hybrid DFT (HSE06) gives C6H12N2Te4Sn (No. 15) a mean electron mass of 1.64 electron masses.